Compound  Space group  Case  Functional  Remark  Result
trigonal K₂CuIrH₆  P-3m1, trigonal  -  PBEsol0+SOC  -  calculated Eg 3.86 eV
cubic K₂BiRuO₆  Fm-3m, cubic  -  DFT-PBEsol  -  volume 14.6 Å^3/atom
SrHfAs2O8  P-3m1  -  PET-OMat-S (machine-learned potential)  -  polycrystalline shear modulus in the Voigt-Reuss-Hill approximation 33.64 GPa; isotropic Young's modulus in the Voigt–Reuss–Hill (VRH) scheme 86.02 GPa; second-order elastic constant C11 145.0 GPa; second-order elastic constant C12 76.44 GPa; second-order elastic constant C13 25.07 GPa; second-order elastic constant C33 83.75 GPa
triclinic K₂TaNb₅O₁₆  P1, triclinic  -  DFT-PBEsol  doubtful: the cell isn't fully relaxed; without LO-TO splitting  top zone-centre optical mode 889 1/cm
Pd3Au  I4/mmm  at 8 GPa  SevenNet-0 (machine-learned potential)  -  volume 15.4 Å^3/atom
monoclinic ScBiSb₂Se₂Te₄  Pm, monoclinic  +0.5% biaxial strain in the (010) plane  rVV10  -  strain energy per atom 0.307 meV per atom; ⟨σ∥⟩ (tension positive) 0.304 GPa
orthorhombic Fr₂Tl₃InCl₆  Amm2, orthorhombic  -  TASK  -  average electron effective mass 0.75 mₑ
tetragonal W₂Co  I4/mcm, tetragonal  -  AM05  -  DOS within ~0.2 eV of EF 0.841 states/eV per atom